* hydroxylated bixbyite In2O3(111), with 3.4 bridging OH per nm², reaction OH* + tBuOH → OtBu* + H2O (surface group's replacement), 1.78 nm² cell: rev-vdW-DF2//r2SCAN+rVV10 (remark: not checked against measurements; the barrier may be largely the molecule's release from another site; the product isn't quite the equation's) forward reaction barrier from the adsorbed state 0.34 eV, E_TS relative to separated reactants -0.79 eV, reverse barrier from the adsorbed products 0.00 eV, overall kinetic barrier for reaction and desorption (largest cumulative climb between any state and a later one) 0.85 eV
* clean β-Si3N4(0001) surface, Al atom (bonded to 3 N of the surface) of reacted AlEt3 (split into Al (on N) and 3 × C2H5 (on Si)), areal coverage of 0.67 per square nanometer: r2SCAN ΔSCF on r2SCAN+rVV10 geometries (remark: not checked against measurements; the surface is metastable, as it has a lower form; other products may be lower) ΔE_B(Al 2p3/2) vs. gas-phase Al(C2H5)3 (Al bonded to 3 C) 1.38 eV, initial-state part of the Al 2p3/2 shift (relative to Al bonded to 3 C in gaseous AlEt3) 2.89 eV, final-state (screening) part of the Al 2p3/2 shift (relative to Al bonded to 3 C in gaseous AlEt3) -1.51 eV
* bare Ni(111), S atom (in C2H5S; bonded to C, and to 3 Ni of the surface) of reacted EtSH (split into C2H5S (on Ni) and H (on Ni)), coverage 1.20 per nm²: RPBE ΔSCF on r2SCAN+rVV10 geometries (remark: its lab check passed, but had no case like this; other products may be lower) S 2p3/2 binding energy (referenced to the Fermi level, calibrated to one measured line) 162.36 eV
* theta-Al2O3 (C2/m), Si on Al's site, charge 0, spin 1/2, on the Al site with 4 O at a mean 1.77 Å, about C1 symmetry, nucleus: O with 1 Si at 1.75 Å and 3 Al at 1.99 to 2.07 Å, 1.75 Å from the atom with the most spin: DD-PBE0 on HSE06 geometries (remark: this charge is never the stable one) Fermi contact hyperfine coupling a_iso of ¹⁷O -114 MHz, ¹⁷O anisotropic hfi parameter (A∥ − a)/2 -9.82 MHz, ¹⁷O C_Q -2.98 MHz, ∫(ρ↑ − ρ↓) dV over the atom's Voronoi cell 0.078 electrons
* In-Zn-O in the amorphous phase (In:Zn at. ratio 1:2), O atom (bonded to 1 In and 3 Zn; 3.22 Å from the defect) at an O vacancy (charge 0; the missing O was bonded to 2 In and 2 Zn; nearest metals Zn at 1.7 Å, In at 2.1 Å, In at 2.1 Å, Zn at 2.7 Å and Zn at 3.3 Å): DFT (r2SCAN) (remark: not checked against measurements; a learned potential made the glass; it may ionize in a larger cell; with the core hole its sign may differ) O 1s binding energy shift in the initial-state approximation, relative to the O mean in the pristine film -0.12 eV, initial-state chemical shift of the O 1s XPS binding energy from the same atom's defect-free value -0.04 eV
* ScF3(100) (5-fold-coordinated site), reaction Sc(OH)3* → Sc vacancy + Sc(OH)3(g) at a top Sc atom (originally bonded to 5 F), 1.62 nm² supercell: HSE06-D3(BJ)//r2SCAN+rVV10 (remark: not checked against measurements; includes a rearrangement of the surface; the vacancy's form may be peculiar to r2SCAN+rVV10) desorption energy (E_des) of the etch product 6.05 eV
* ferroelectric o-phase (Pca21) Hf0.5Zr0.5O2 (001) layer between two grounded Ti-terminated TiN (111) contacts, 8 cation planes across the film, ordered alloy, misfit taken up by straining the rock-salt TiN, abrupt single-domain approximation, P measured from cubic fluorite, 1/2 N inserted per terminal cation at the top interface, upward polarization: RPBE on r2SCAN+rVV10 geometries (remark: not checked against measurements; a band edge is near the Fermi level in r2SCAN+rVV10, so carriers may spill into the film) normal component of the electric field within the film (negative if directed against the polarisation) -3.0 MV/cm
* bare GaAs(111)B surface in its (2×2) phase, reaction Si2H6(g) → SiH3* + SiH3* (dissociative adsorption) at two atoms of one trimer (bare As and bare As), 1.66 nm² supercell: RPBE//r2SCAN+rVV10 (remark: not checked against measurements) pre-reaction adsorption energy, negative when bound 0.36 eV, E_rxn (product vs. separated reactants) 0.54 eV